Relaxed structures from a DFT study of Cu on Zn's site at the Zn core of the 30° Shockley partial in ZnSe (F-43m)

They can include metastable forms and reference structures, such as a clean host or a free molecule. Learned potentials proposed many of the starting structures, and made any amorphous part.

The defect in the perfect supercell (CuSe288Zn287, charge +1, net moment 2 μB), relaxed in r2SCAN:
576
Lattice="20.8208 -19.63 0 20.8208 19.63 0 0 0 16.0279" pbc="T T T"
Zn 23.134 -16.358 -0.001
Se 23.136 -13.904 -0.001
Zn 18.509 -13.086 -0.001
Zn 25.449 -13.087 0.001
Se 18.51 -10.632 -0.001
Se 25.452 -10.631 0.001
Zn 13.882 -9.815 -0.002
Zn 20.823 -9.813 0
Zn 27.765 -9.815 0.004
Se 13.882 -7.361 -0.001
Se 20.825 -7.359 0
Se 27.776 -7.36 -0.001
Zn 16.195 -6.542 0
Zn 23.138 -6.541 0.001
Zn 30.096 -6.548 -0.001
Se 9.252 -4.09 -0.001
Se 16.194 -4.088 0
Se 23.136 -4.088 0.001
Se 30.08 -4.093 -0.001
Zn 11.566 -3.272 -0.001
Zn 18.507 -3.27 0.001
Zn 25.448 -3.27 0
Se 4.624 -0.819 -0.002
Se 11.566 -0.817 0
Se 18.507 -0.815 0
Se 25.449 -0.818 -0.001
Zn 6.939 -0.001 -0.001
Zn 13.879 0 0
Zn 20.821 0.002 0
Se 6.939 2.454 0
Se 13.88 2.457 0
Se 20.82 2.456 0
Zn 9.252 3.27 0.001
Zn 16.193 3.275 -0.001
Zn 23.134 3.272 -0.001
Se 9.253 5.727 0.003
Zn 11.566 6.54 0.003
Se 11.566 8.998 0.006
Zn 13.873 9.83 0.006
Zn 19.665 -16.357 2.002
Se 19.665 -13.903 2.002
Se 26.603 -13.906 2.005
Zn 15.039 -13.087 2.001
Zn 21.979 -13.086 2.003
Se 15.039 -10.633 2.001
Se 21.981 -10.631 2.003
Se 28.917 -10.635 2.007
Zn 10.411 -9.816 2.001
Zn 17.353 -9.814 2.002
Zn 24.294 -9.814 2.005
Se 10.41 -7.362 2.002
Se 17.353 -7.36 2.003
Se 24.299 -7.36 2.003
Se 31.23 -7.362 2.014
Zn 33.547 -6.551 2.013
Zn 12.724 -6.544 2.002
Zn 19.667 -6.541 2.004
Zn 26.612 -6.541 2.005
Se 5.78 -4.091 2.001
Se 12.723 -4.089 2.003
Se 19.665 -4.087 2.004
Se 26.608 -4.089 2.003
Se 33.543 -4.094 2.001
Zn 8.095 -3.273 2.002
Zn 15.037 -3.271 2.003
Zn 21.978 -3.27 2.004
Zn 28.92 -3.273 2.003
Zn 35.854 -3.271 2.002
Se 1.153 -0.819 2.001
Se 8.095 -0.819 2.002
Se 15.036 -0.816 2.003
Se 21.978 -0.816 2.004
Se 28.92 -0.821 2
Se 35.858 -0.818 2.001
Zn 3.468 -0.001 2.002
Zn 10.408 -0.002 2.003
Zn 17.35 0.002 2.003
Zn 24.291 0.001 2.003
Zn 31.233 -0.009 1.997
Zn 38.172 0.002 2.002
Se 31.234 2.446 1.997
Se 3.468 2.453 2.003
Se 10.409 2.454 2.004
Se 17.349 2.458 2.003
Se 24.291 2.454 2.002
Se 38.172 2.455 2.001
Zn 5.782 3.269 2.004
Zn 12.722 3.27 2.005
Zn 19.664 3.273 2.003
Zn 26.604 3.271 2.001
Zn 33.545 3.27 2
Se 12.723 5.726 2.006
Se 19.662 5.728 2.002
Se 26.605 5.725 2.001
Se 33.546 5.723 2
Zn 8.094 6.54 2.007
Zn 15.034 6.544 2.002
Zn 21.977 6.543 2.001
Zn 28.918 6.541 2.001
Se 15.033 9.002 2.003
Se 21.975 8.998 2
Se 28.918 8.995 2.001
Zn 10.407 9.814 2.011
Zn 17.348 9.816 2
Zn 24.29 9.814 2
Se 17.333 12.27 1.992
Se 24.286 12.268 1.999
Zn 19.654 13.088 1.994
Zn 26.602 13.085 2
Se 19.657 15.54 1.998
Zn 21.974 16.358 2
Se 20.82 -17.176 4.005
Zn 23.134 -16.358 4.006
Se 16.196 -13.903 4.005
Se 23.134 -13.904 4.007
Zn 18.509 -13.084 4.006
Zn 25.446 -13.088 4.008
Se 11.569 -10.634 4.004
Se 18.51 -10.631 4.006
Se 25.448 -10.633 4.008
Zn 13.882 -9.814 4.005
Zn 20.823 -9.813 4.007
Zn 27.759 -9.816 4.011
Se 13.882 -7.36 4.006
Se 20.826 -7.359 4.007
Se 27.761 -7.362 4.01
Zn 9.252 -6.545 4.005
Zn 16.196 -6.542 4.007
Zn 23.139 -6.541 4.008
Zn 30.071 -6.543 4.014
Se 9.252 -4.091 4.005
Se 16.194 -4.087 4.007
Se 23.137 -4.088 4.007
Se 30.075 -4.09 4.007
Se 37.013 -4.089 4.003
Zn 4.624 -3.273 4.004
Zn 11.565 -3.273 4.006
Zn 18.508 -3.269 4.008
Zn 25.449 -3.271 4.007
Zn 32.387 -3.271 4.003
Se 4.624 -0.819 4.005
Se 11.566 -0.818 4.007
Se 18.506 -0.814 4.008
Se 25.45 -0.818 4.006
Se 32.389 -0.819 4.003
Se 39.327 -0.817 4.004
Zn 0 0.002 4.005
Zn 6.938 -0.002 4.006
Zn 13.879 0 4.007
Zn 20.821 0.002 4.007
Zn 27.762 -0.001 4.005
Zn 34.702 0.002 4.004
Se 6.939 2.452 4.007
Se 13.879 2.455 4.008
Se 20.82 2.456 4.007
Se 27.763 2.452 4.004
Se 34.703 2.455 4.004
Zn 9.251 3.269 4.008
Zn 16.192 3.273 4.006
Zn 23.134 3.272 4.006
Zn 30.076 3.268 4.002
Zn 37.016 3.274 4.005
Se 9.253 5.724 4.009
Se 16.192 5.729 4.006
Se 23.133 5.726 4.005
Se 30.077 5.722 4.003
Zn 11.565 6.542 4.01
Zn 18.506 6.544 4.005
Zn 25.447 6.543 4.005
Zn 32.389 6.543 4.004
Se 11.566 8.996 4.011
Se 18.504 8.999 4.003
Se 25.446 8.996 4.004
Zn 13.878 9.814 4.011
Zn 20.819 9.816 4.003
Zn 27.761 9.813 4.004
Se 13.88 12.267 4.014
Se 20.812 12.269 3.998
Se 27.758 12.267 4.004
Zn 16.191 13.088 4.004
Zn 23.129 13.087 4.001
Se 23.129 15.54 4.003
Zn 18.505 16.361 4.004
Zn 19.665 -16.356 6.009
Se 19.665 -13.903 6.009
Se 26.604 -13.905 6.011
Zn 15.04 -13.084 6.008
Zn 21.978 -13.086 6.01
Se 15.04 -10.631 6.009
Se 21.979 -10.632 6.011
Se 28.918 -10.634 6.012
Zn 10.411 -9.816 6.008
Zn 17.354 -9.812 6.01
Zn 24.291 -9.815 6.012
Se 10.41 -7.362 6.008
Se 17.355 -7.358 6.011
Se 24.294 -7.361 6.013
Se 31.23 -7.361 6.014
Zn 12.724 -6.544 6.009
Zn 19.669 -6.541 6.011
Zn 26.605 -6.542 6.014
Zn 33.54 -6.539 6.008
Se 5.78 -4.092 6.008
Se 12.723 -4.089 6.01
Se 19.666 -4.087 6.011
Se 26.606 -4.089 6.012
Se 33.544 -4.087 6.006
Zn 8.094 -3.274 6.009
Zn 15.036 -3.271 6.01
Zn 21.98 -3.27 6.011
Zn 28.917 -3.27 6.01
Zn 35.857 -3.269 6.006
Se 1.156 -0.817 6.008
Se 8.095 -0.82 6.01
Se 15.036 -0.816 6.011
Se 21.979 -0.817 6.011
Se 28.919 -0.818 6.009
Se 35.858 -0.816 6.006
Zn 3.47 0 6.009
Zn 10.408 -0.002 6.01
Zn 17.349 0.003 6.011
Zn 24.292 0 6.01
Zn 31.231 0.001 6.006
Zn 38.172 0.003 6.007
Se 3.47 2.454 6.009
Se 10.409 2.453 6.011
Se 17.348 2.459 6.011
Se 24.292 2.454 6.009
Se 31.233 2.453 6.007
Se 38.172 2.456 6.008
Zn 5.782 3.271 6.01
Zn 12.721 3.271 6.011
Zn 19.663 3.273 6.01
Zn 26.605 3.271 6.008
Zn 33.546 3.274 6.007
Se 12.723 5.726 6.012
Se 19.662 5.728 6.009
Se 26.605 5.724 6.008
Se 33.547 5.726 6.008
Zn 8.095 6.542 6.012
Zn 15.035 6.542 6.011
Zn 21.977 6.544 6.008
Zn 28.919 6.54 6.007
Se 15.037 8.996 6.011
Se 21.974 8.998 6.007
Se 28.919 8.994 6.008
Zn 10.409 9.815 6.013
Zn 17.35 9.816 6.008
Zn 24.289 9.815 6.007
Se 17.351 12.269 6.004
Se 24.285 12.268 6.006
Zn 19.664 13.089 6.006
Zn 26.601 13.085 6.007
Se 19.662 15.541 6.006
Zn 21.977 16.36 6.007
Se 20.821 -17.175 8.012
Zn 23.135 -16.358 8.012
Se 16.196 -13.902 8.012
Se 23.135 -13.904 8.013
Zn 18.51 -13.084 8.012
Zn 25.448 -13.087 8.014
Se 11.569 -10.633 8.012
Se 18.511 -10.63 8.014
Se 25.449 -10.632 8.015
Zn 13.882 -9.814 8.012
Zn 20.824 -9.812 8.014
Zn 27.761 -9.816 8.015
Se 13.882 -7.36 8.013
Se 20.827 -7.359 8.016
Se 27.765 -7.361 8.018
Zn 9.252 -6.545 8.011
Zn 16.196 -6.542 8.013
Zn 23.141 -6.541 8.018
Zn 30.075 -6.542 8.017
Se 9.252 -4.091 8.013
Se 16.194 -4.087 8.014
Se 23.138 -4.088 8.016
Se 30.076 -4.089 8.014
Se 37.015 -4.088 8.008
Zn 4.625 -3.272 8.012
Zn 11.565 -3.272 8.013
Zn 18.508 -3.269 8.014
Zn 25.45 -3.271 8.016
Zn 32.388 -3.268 8.007
Se 4.625 -0.819 8.012
Se 11.566 -0.817 8.014
Se 18.507 -0.814 8.014
Se 25.45 -0.818 8.014
Se 32.389 -0.816 8.01
Se 39.328 -0.816 8.01
Zn 0.001 0.002 8.011
Zn 6.939 -0.001 8.013
Zn 13.879 0.001 8.014
Zn 20.821 0.002 8.014
Zn 27.762 0 8.013
Zn 34.703 0.004 8.008
Se 6.94 2.453 8.014
Se 13.879 2.456 8.015
Se 20.82 2.456 8.013
Se 27.763 2.452 8.012
Se 34.703 2.456 8.011
Zn 9.252 3.27 8.014
Zn 16.192 3.274 8.016
Zn 23.134 3.272 8.012
Zn 30.076 3.269 8.011
Zn 37.017 3.275 8.011
Se 9.254 5.725 8.014
Se 16.191 5.731 8.017
Se 23.133 5.726 8.011
Se 30.077 5.723 8.012
Zn 11.565 6.544 8.014
Zn 18.506 6.544 8.013
Zn 25.448 6.543 8.011
Zn 32.389 6.543 8.011
Se 11.567 8.998 8.016
Se 18.505 8.999 8.012
Se 25.446 8.997 8.011
Zn 13.879 9.816 8.012
Zn 20.82 9.816 8.011
Zn 27.761 9.813 8.011
Se 13.883 12.269 8.001
Se 20.816 12.27 8.011
Se 27.758 12.267 8.011
Zn 16.194 13.089 8.005
Zn 23.132 13.087 8.011
Se 23.131 15.54 8.011
Zn 18.507 16.361 8.008
Zn 19.667 -16.355 10.015
Se 19.667 -13.902 10.016
Se 26.605 -13.904 10.017
Zn 15.039 -13.086 10.015
Zn 21.981 -13.084 10.017
Se 15.039 -10.632 10.016
Se 21.983 -10.63 10.018
Se 28.92 -10.632 10.018
Zn 10.411 -9.816 10.015
Zn 17.353 -9.813 10.017
Zn 24.296 -9.813 10.018
Se 10.41 -7.362 10.015
Se 17.353 -7.359 10.017
Se 24.304 -7.359 10.023
Se 31.239 -7.358 10.018
Zn 12.723 -6.543 10.016
Zn 19.667 -6.541 10.018
Zn 26.619 -6.541 10.024
Zn 33.557 -6.544 10.004
Se 5.781 -4.091 10.015
Se 12.723 -4.089 10.017
Se 19.665 -4.087 10.018
Se 26.61 -4.089 10.021
Se 33.545 -4.088 10.008
Zn 8.095 -3.272 10.016
Zn 15.036 -3.27 10.017
Zn 21.978 -3.269 10.018
Zn 28.922 -3.272 10.018
Zn 35.857 -3.267 10.008
Se 1.155 -0.817 10.015
Se 8.096 -0.818 10.017
Se 15.036 -0.815 10.018
Se 21.978 -0.816 10.017
Se 28.92 -0.82 10.018
Se 35.859 -0.815 10.012
Zn 3.47 0 10.015
Zn 10.409 0 10.017
Zn 17.35 0.003 10.018
Zn 24.291 0.001 10.017
Zn 31.233 -0.005 10.015
Zn 38.173 0.004 10.011
Se 31.234 2.449 10.017
Se 3.47 2.454 10.016
Se 10.41 2.456 10.018
Se 17.349 2.458 10.019
Se 24.291 2.454 10.016
Se 38.173 2.457 10.014
Zn 5.783 3.271 10.016
Zn 12.722 3.273 10.018
Zn 19.664 3.273 10.017
Zn 26.604 3.272 10.015
Zn 33.546 3.272 10.014
Se 12.723 5.73 10.019
Se 19.663 5.728 10.017
Se 26.605 5.725 10.015
Se 33.546 5.725 10.015
Zn 8.096 6.543 10.016
Zn 15.034 6.549 10.021
Zn 21.977 6.544 10.015
Zn 28.918 6.541 10.014
Se 15.033 9.008 10.021
Se 21.975 8.998 10.015
Se 28.918 8.995 10.015
Zn 10.41 9.818 10.017
Zn 17.349 9.817 10.015
Zn 24.29 9.815 10.014
Se 17.344 12.27 10.012
Se 24.287 12.268 10.015
Zn 19.661 13.089 10.014
Zn 26.602 13.085 10.015
Se 19.661 15.541 10.013
Zn 21.977 16.36 10.014
Se 20.821 -17.175 12.019
Zn 23.136 -16.357 12.02
Se 16.195 -13.905 12.019
Se 23.137 -13.902 12.021
Zn 18.51 -13.086 12.019
Zn 25.451 -13.085 12.021
Se 11.568 -10.634 12.019
Se 18.51 -10.631 12.02
Se 25.455 -10.629 12.023
Zn 13.882 -9.815 12.019
Zn 20.824 -9.813 12.021
Zn 27.768 -9.812 12.021
Se 13.881 -7.36 12.02
Se 20.826 -7.359 12.022
Se 27.787 -7.357 12.031
Zn 9.252 -6.544 12.019
Zn 16.195 -6.542 12.02
Zn 23.139 -6.541 12.022
Zn 30.111 -6.544 12.037
Se 9.252 -4.09 12.02
Se 16.194 -4.087 12.021
Se 23.136 -4.088 12.022
Se 30.083 -4.09 12.023
Se 37.01 -4.089 12.013
Zn 4.625 -3.272 12.019
Zn 11.566 -3.272 12.02
Zn 18.507 -3.269 12.021
Zn 25.448 -3.27 12.022
Zn 32.403 -3.285 12.024
Se 4.625 -0.818 12.019
Se 11.566 -0.816 12.021
Se 18.507 -0.815 12.021
Se 25.449 -0.817 12.021
Se 32.392 -0.827 12.02
Se 39.326 -0.817 12.016
Zn 0.001 0.002 12.018
Zn 6.94 0 12.02
Zn 13.879 0.001 12.021
Zn 20.821 0.002 12.021
Zn 27.761 0 12.02
Zn 34.702 -0.001 12.015
Se 6.941 2.456 12.021
Se 13.88 2.458 12.022
Se 20.82 2.456 12.02
Se 27.762 2.453 12.019
Se 34.702 2.452 12.018
Zn 9.254 3.272 12.021
Zn 16.193 3.276 12.022
Zn 23.134 3.272 12.019
Zn 30.075 3.269 12.018
Zn 37.017 3.272 12.017
Se 9.255 5.73 12.021
Se 16.191 5.733 12.023
Se 23.134 5.726 12.019
Se 30.076 5.723 12.018
Zn 11.567 6.547 12.022
Zn 18.507 6.546 12.02
Zn 25.448 6.543 12.018
Zn 32.389 6.543 12.018
Se 11.569 9.007 12.023
Se 18.503 9.001 12.02
Se 25.447 8.997 12.018
Zn 13.876 9.844 12.021
Zn 20.819 9.815 12.018
Zn 27.761 9.814 12.018
Se 13.849 12.299 12.028
Se 20.813 12.269 12.019
Se 27.759 12.268 12.018
Zn 16.174 13.088 12.009
Zn 23.13 13.087 12.018
Se 23.13 15.54 12.018
Zn 18.508 16.361 12.015
Zn 19.664 -16.36 14.022
Se 19.665 -13.906 14.023
Se 26.61 -13.899 14.025
Zn 15.039 -13.087 14.022
Zn 21.979 -13.087 14.024
Se 15.039 -10.633 14.023
Se 21.981 -10.632 14.024
Se 28.929 -10.622 14.027
Zn 10.411 -9.816 14.022
Zn 17.353 -9.814 14.023
Zn 24.294 -9.814 14.025
Se 10.41 -7.362 14.023
Se 17.353 -7.36 14.024
Se 24.3 -7.359 14.026
Se 31.291 -7.344 14.039
Cu 33.576 -6.563 14.02
Zn 12.724 -6.543 14.023
Zn 19.666 -6.541 14.025
Zn 26.613 -6.541 14.026
Se 5.781 -4.091 14.022
Se 12.723 -4.089 14.024
Se 19.665 -4.087 14.025
Se 26.608 -4.089 14.025
Se 33.544 -4.144 14.014
Zn 8.095 -3.272 14.023
Zn 15.037 -3.271 14.024
Zn 21.977 -3.27 14.025
Zn 28.921 -3.273 14.025
Zn 35.845 -3.285 14.015
Se 1.154 -0.818 14.022
Se 8.096 -0.818 14.024
Se 15.037 -0.815 14.025
Se 21.978 -0.816 14.024
Se 28.92 -0.82 14.023
Se 35.851 -0.828 14.02
Zn 3.47 0.001 14.023
Zn 10.409 0 14.024
Zn 17.35 0.002 14.025
Zn 24.291 0.001 14.024
Zn 31.233 -0.006 14.021
Zn 38.17 -0.006 14.02
Se 31.233 2.448 14.021
Se 38.169 2.449 14.021
Se 3.471 2.456 14.023
Se 10.41 2.456 14.025
Se 17.349 2.458 14.025
Se 24.291 2.454 14.023
Zn 5.786 3.274 14.024
Zn 12.723 3.272 14.025
Zn 19.664 3.273 14.024
Zn 26.604 3.272 14.022
Zn 33.545 3.27 14.021
Se 12.723 5.731 14.026
Se 19.663 5.728 14.023
Se 26.605 5.725 14.022
Se 33.546 5.723 14.022
Zn 8.104 6.547 14.026
Zn 21.977 6.544 14.022
Zn 28.918 6.542 14.021
Zn 15.034 6.553 14.025
Se 15.027 9.014 14.025
Se 21.975 8.998 14.021
Se 28.918 8.995 14.022
Zn 10.425 9.828 14.03
Zn 17.346 9.818 14.022
Zn 24.29 9.814 14.021
Se 17.329 12.273 14.018
Se 24.287 12.268 14.021
Zn 19.652 13.087 14.02
Zn 26.602 13.085 14.022
Se 19.657 15.54 14.02
Zn 21.976 16.359 14.021
Se 20.82 -17.177 16.026
Se 16.195 -13.906 16.025
Se 11.568 -10.634 16.025
Zn 9.253 -6.545 16.026
Se 37.003 -4.093 16.022
Zn 4.625 -3.273 16.025
Zn 32.401 -3.296 16.01
Se 32.392 -0.835 16.019
Se 39.324 -0.82 16.025
Zn -0.001 0 16.025
Zn 27.761 0 16.026
Zn 34.701 -0.004 16.025
Se 34.701 2.449 16.024
Se 27.762 2.452 16.025
Zn 30.074 3.269 16.025
Zn 37.016 3.27 16.026
Se 16.191 5.732 16.026
Se 23.134 5.726 16.026
Se 30.076 5.722 16.025
Zn 18.507 6.545 16.026
Zn 25.447 6.543 16.025
Zn 32.388 6.542 16.025
Se 18.503 9 16.024
Se 25.447 8.997 16.025
Zn 20.819 9.814 16.024
Zn 27.761 9.813 16.025
Se 13.833 12.285 16.016
Se 20.811 12.269 16.022
Se 27.759 12.267 16.025
Zn 16.16 13.084 16.018
Zn 23.129 13.086 16.023
Se 23.129 15.539 16.024
Zn 18.502 16.357 16.023
